Calculated properties

Formula & Space group & System & Theory & Remark & Result \\
\hline
melt-quenched amorphous InGaZnO4 (quench rate 3 K/ps) & - & O atom (of a hydroxyl; neighbours Zn at 1.94 Å (which has 4 O), In at 2.11 Å (5 O); H at 0.990 Å; 0.99 Å from the defect) at interstitial H (charge +1; as a hydroxyl; nearest metals Zn at 2.5 Å, In at 2.6 Å, Ga at 2.9 Å, Zn at 2.9 Å and Zn at 3.1 Å) & HSE06 ΔSCF on r2SCAN geometries & a learned potential made the glass; includes a lasting rearrangement of the glass; without the cell's charged background, about 0.2 eV higher per unit of positive charge & core-level O 1s binding-energy shift (relative to its element's mean in the defect-free film) 0.98 eV \\
AlF3 in amorphous form & - & ligand transfer F* + Si(CH3)4 → CH3* + SiF(CH3)3, which hands CH3 to a top Al atom (originally bonded to 5 F), 1.39 nm² slab cell & r2SCAN+rVV10 & one site of one small amorphous model & C-Al distance at the transition state (a bond that the reaction forms) 2.08 Å; Si-F distance at the transition state (a bond that the reaction forms) 1.95 Å; Si-C distance at the transition state (a bond that the reaction breaks) 2.32 Å; F-Al distance at the transition state (a bond that the reaction breaks) 1.78 Å; lower bound on the transition state's imaginary frequency 206 cm-1 \\
aqueous conversion of [La(C5H7O2)(H2O)7]²⁺ (tricapped trigonal prismatic, singlet, ligand bound by 2 carbonyl O) to [La(C5H7O2)(H2O)6]²⁺ (square antiprismatic, singlet, ligand bound by 2 carbonyl O) & - & balanced by liquid water; ligand, in any protonation state: acetylacetonate & PBE0-D3(BJ)/SMD//B3LYP-D4 with no outer waters & not checked against measurements & standard Gibbs energy change at 25 °C -4.0 kJ/mol \\
gaseous Ta2(OiPr)8(OMe)2 in the saturated vapor over solid Ta2(OiPr)8(OMe)2 & - & molecular crystal, space group P-1, 1 formula unit per primitive cell & r2SCAN-D4//rev-vdW-DF2 & the same calculation in rev-vdW-DF2 missed its lab check on differences between like compounds; melting and decomposition are ignored; this method overstates metal-organics' vapor pressures, on average over tenfold; a very soft mode may overstate the entropy and pressure & mole fraction (at the temperature where the vapor pressure is 1 Torr) 0.54 \\
vanadium trialuminide & No. 139 & (100) face, axes: 3.8 × 3.8 × 8.3 Å & r2SCAN+rVV10//rev-vdW-DF2 & not checked against measurements & surface energy 2.20 J/m² \\
Cl substituting for Ru at the metastable form of the coincidence interface of RuAl(110) with O-terminated α-quartz SiO2(0001) & - & solute on the most compressed Ru site, one per 1.26 nm², 10:6 cell match, 0° rotation, SiO2 strain 1.1% and -1% & r2SCAN meta-GGA & not checked against measurements; an idealized interface, with no sites tried inside the SiO2; the partner has distorted; the clean interface may be only metastable; a lower, rearranged form isn't counted; the host has moments that may be an artifact; the interface was relaxed in a higher electronic state; the solute relaxes over 1 Å off that site & segregation energy from a substitutional site in bulk RuAl (negative if bound) -2.39 eV \\
amorphous Ni60Nb40 with one added Cu atom & - & optimized from starting points in the largest free-volume pockets, avg. over sites & RPBE on r2SCAN geometries & the same calculation in r2SCAN missed its lab check; a learned potential made the glass; other atoms move most in some hops; single hops understate the barrier to diffusion & barrier of the easiest single hop 1.13 eV \\
Ru_Ni defect 5.0 Å beneath the Ni/Si-terminated (010) surface of NiSi & - & b < a < c setting & BEEF-vdW on rescaled rev-vdW-DF2 geometries & the same calculation in rev-vdW-DF2 missed its lab check on pure metals & substitution energy (Ru taken from solid Ru, Ni returned to ferromagnetic solid Ni) 0.03 eV \\
3-layer stack of BN in Ab Ca Ab stacking & - & planes listed from the bottom, A/B/C for anions, doped via symmetric top and back gates, Fermi-Dirac smearing of 300 K, coordinates frozen, lower vacuum potential subtracted from upper, both extrapolated to halfway between the outermost atoms & DFT-LDA & the same calculation in r2SCAN+rVV10 missed its lab check & electrostatic potential step with 3×10¹³ holes per cm² 0.0 mV; electrostatic potential step with 1×10¹³ holes per cm² 0.0 mV; electrostatic potential step with 0.3×10¹³ holes per cm² 0.0 mV; electrostatic potential step with no carriers 0.0 mV \\
Sn–O bond cleavage in Sn(OH)3-OSn(OH)3 (a cluster model of SnO2) by aqueous NH2OH attacking through its O atom & - & 3 additional explicit H₂O, etchant at 1 mol L⁻¹, path starting with binding of the new group at the metal center & PBE0-D3(BJ)/SMD//B3LYP-D4 & this method missed its lab check; includes the metal's uptake of water; the metal may hold too few waters; forms with a further bridge, which can be much lower, were left out & Gibbs energy of the third intermediate relative to the separated reactants (with the bond whole and a new group other than water on the metal, 25 °C) -41.1 kJ/mol; Gibbs energy of the product complex relative to the separated reactants (25 °C) -45.7 kJ/mol \\
dissociative ionization of gas-phase YO(OH) by electron impact to give Y(OH)⁺ + O + 2e⁻ & - & - & ωB97M-V//ωB97X-D3(BJ) & not checked against measurements & thermochemical threshold energy at 0 K 12.19 eV \\
adsorbed XeF2 on a bare monoclinic HfO2 (-111) surface & - & coverage 0.76 per nm², reacted: split into Xe (on Hf) and 2 × F (on Hf), 2 Xe-F bonds opened & RPBE-D3//r2SCAN+rVV10 & not checked against measurements; other products may be lower & reactive adsorption energy from the gas (negative if exothermic) -2.18 eV \\
the gas-phase ion-pair formation e⁻ + MoCp(OH) → MoCp⁺ + OH⁻ + e⁻ & - & - & B2GP-PLYP-D3(BJ)//ωB97X-D3(BJ) & not checked against measurements & thermochemical threshold energy at 0 K 9.41 eV \\
gaseous SiCl(OH) & - & name: chloro(hydroxo)silicon & binary-encounter-Bethe (BEB) theory on Hartree-Fock orbitals with an ωB97M-V threshold & not checked against measurements & peak total electron-impact ionization cross section 7.76 Å²; electron energy at the peak of the ionization cross section 72 eV \\
a-In–Ga–Zn–O with cation ratio In:Ga:Zn = 2:2:1 & - & Ga atom (bonded to 5 O; 3.73 Å from the defect) at interstitial H (charge -1; as H on metal; nearest metals Zn at 1.6 Å, In at 2.0 Å, In at 3.3 Å, Ga at 3.4 Å and In at 3.6 Å) & r2SCAN meta-GGA & such values missed their lab check; a learned potential made the glass; usually not the lowest form at this charge; includes a lasting rearrangement of the glass & quadrupole coupling C_Q of ⁷¹Ga 7.6 MHz; field-gradient asymmetry η 0.15 \\
SiO2 on Si(110) (model 2) & - & Si dangling bond (backed by three Si, a centre of the Pb family) near the interface, 2.2 Å into the Si from interface 2 & HSE06 hybrid DFT & one site in one model; this method failed its lab check & transition level above valence band of Si (+1/0) 0.23 eV; transition level below conduction band of Si (+1/0) 0.90 eV; transition level above valence band of amorphous SiO2 (+1/0) 3.93 eV; transition level below conduction band of amorphous SiO2 (+1/0) 3.54 eV; transition level above valence band of Si (0/-1) 0.83 eV; transition level below conduction band of Si (0/-1) 0.29 eV \\
aqueous scission of the germanium–oxygen bond in Ge(OH)3-OGeH3 (a molecular model for GeO2) by HF in the presence of H3O⁺ & - & with 3 extra water molecules treated explicitly, 1 mol L⁻¹ preassembled etchant, via an associative pathway & LC-ωPBE-D3(BJ)/SMD//B3LYP-D4 & this method missed its lab check & Gibbs energy of the product complex relative to the separated reactants (25 °C) 15.3 kJ/mol \\
thermal ALD of molybdenum films on Mo(110) from MoO2Cl2, with (CH3)2NNH2 as the second reactant & - & doses: 10 Pa for 2 s then 100 Pa for 10 s, with 5 s purges & a mean-field microkinetic model on rev-vdW-DF2 (worse than guessing on published processes) & this model missed its lab check; saturation is unsure, as dense layers rebuild the surface; no growth of Mo, with solid MoO2 favoured; that may be false, as this functional puts deposition too far uphill & net Mo growth per cycle (300 °C) 0.00 atoms/nm²; net Mo growth per cycle (400 °C) 0.00 atoms/nm² \\
amorphous SiO2 surface with an OH density of 4.1 nm⁻² & - & reaction O-H* + AlMe2(OiPr) → O-AlMe2* + iPrOH (AlMe2(OiPr) = isopropoxodimethylaluminium) at a full inhibitor layer of acetic acid (bound by AcOH + OH* → C2H3O2* + H2O; 3.4 per nm²), 1.45 nm² supercell, gas pressure 10 Pa & transition-state theory on r2SCAN+rVV10 & not checked against measurements; one patch of a glass that a learned potential made; the slab has a lower form; with estimated vibrations & log10 of the net rate per site in s⁻¹, ignoring competing reactions (150 °C) 1.9; log10 of the net rate per site in s⁻¹, ignoring competing reactions (250 °C) 1.2; log10 of the net rate per site in s⁻¹, ignoring competing reactions (350 °C) 0.4 \\
Cl adatom on clean Au(111) & - & coverage of 0.86 nm⁻² & r2SCAN+rVV10 & the real surface's reconstruction is left out & net Bader charge on the adsorbate -0.43 e; work function change on adsorption 0.15 eV; magnitude of the adsorbate's Hirshfeld spin moment 0.00 μB \\
gaseous GeF4(PH3) & - & name: tetrafluoro(phosphine)germanium & PBE0-D3(BJ)//ωB97X-D3(BJ) & not checked against measurements & vertical ionization energy 11.44 eV; adiabatic ionization energy (the cation is in loosely held pieces) 9.58 eV; adiabatic electron affinity (the anion is in loosely held pieces) 1.52 eV; anion vertical detachment energy (the anion is in loosely held pieces) 3.90 eV \\
CH3CH2CH2CH3 adsorbed on Al-terminated RuAl(100) & - & - & rev-vdW-DF2 & this method missed its lab check on binding energies & harmonic free energy of adsorption at 10 Pa (200 °C) 0.74 eV; harmonic free energy of adsorption at 10 Pa (300 °C) 0.96 eV; harmonic free energy of adsorption at 10 Pa (400 °C) 1.18 eV \\
a free-standing (001) film of 6 cation layers cut from β (C2/m) Ga2O3 & - & indexed on a 12.2 × 3.0 × 5.8 Å cell, 2×1 cell, with 1 NH3 taken up on each face per 37 Å² cell & LDA on r2SCAN+rVV10 geometries & not checked against measurements & surface energy (mean of both faces, relative to the crystal and free NH3 at 0 K) 0.55 J/m²; energy relative to the bulk β (C2/m) phase and free NH3 at 0 K 105.9 meV per cation; energy change from the bare film (per NH3 taken up, negative if favorable) -2.676 eV \\
surface reaction IrCl_ads → Ir_ads + Cl_ads on the Si termination of IrSi(011) (cell parameters b < a < c) & - & - & rev-vdW-DF2 & this method missed its lab check & activation barrier from the adsorbed reactant 0.32 eV \\
the reaction RhCl(CO)2* + O* → RhCl(CO)* + CO2* on Rh(111) precovered with 6.0 O per nm² & - & 1.01 nm² cell & r2SCAN+rVV10//rev-vdW-DF2 & the same calculation in rev-vdW-DF2 missed its lab check on clean surfaces' barriers; the layer rearranges into a higher form than its reference, and a lower one may exist; the barrier may be too low, as DFT didn't follow the whole path; the slab's lower magnetic state isn't used & activation barrier from the separately adsorbed reactants 1.36 eV \\
titanium monosilicide & No. 62 & V_Ti & PBEsol + transition-state theory with r2SCAN vibrations & the same calculation in r2SCAN missed its lab check on diffusion in compounds & log10 of the defect's own diffusion coefficient in cm²/s at 300 °C (along c) -31.7 \\
diamond-structure Ge (Fd-3m) in which Bi replaces 0.781% of the atoms (N_Bi = 3.4×10²⁰ cm⁻³) & - & periodic array of neutral dopants, at the undoped r2SCAN lattice, conduction band edge taken at L & r2SCAN meta-GGA & the same calculation in HSE06 missed its lab check & change from spin-orbit coupling in the optical effective mass (undoped host with as many electrons in rigid bands) 0.0 % \\
the gas-phase dissociation SbBr3 → SbBr2 + Br & - & - & CCSD(T)//ωB97X-D3(BJ) & not checked against measurements & bond dissociation energy at 0 K 2.71 eV \\
Hf5Ir3 & P63/mcm & r2SCAN structure & HSE06 hybrid DFT & - & mean Fermi velocity 2.56 ×10⁵ m/s \\
clean Si(001)-2×1 with one Ge atom just underneath the site & - & reaction Si2H6(g) → Si2H5* + H* (dissociative adsorption) at the two atoms of one dimer (bare Si and bare Si), in-plane supercell area 2.36 nm² & r2SCAN+rVV10 & - & zero-point correction to the activation barrier (from the adsorbed state) -0.02 eV; zero-point correction to the transition-state energy (relative to the separated reactants) 0.00 eV; zero-point correction to the adsorption energy before reaction 0.02 eV; zero-point correction to the reaction energy (from the separated reactants to the product) 0.04 eV \\
rupture of the Si–N bond of Si(NH2)3-NHSiH3 (a molecular model of silicon nitride) by the OH⁻ anion together with the N(CH3)4⁺ cation in water & - & with 3 extra water molecules treated explicitly, 1 mol L⁻¹ preassembled etchant, via an associative pathway & r2SCAN-D4/SMD//B3LYP-D4 & this method missed its lab check & Gibbs energy of the fourth intermediate relative to the separated reactants (adduct, 25 °C) 45.7 kJ/mol; Gibbs energy of the fifth transition state relative to the separated reactants (Si-N breaks, 25 °C) 54.8 kJ/mol; Gibbs energy of the product complex relative to the separated reactants (25 °C) -29.4 kJ/mol \\
SiF2_ads → SiF_ads + F_ads on silicon-terminated CoSi2(111) & - & - & RPBE//rev-vdW-DF2 & not checked against measurements & reaction energy (each species adsorbed separately) 0.13 eV \\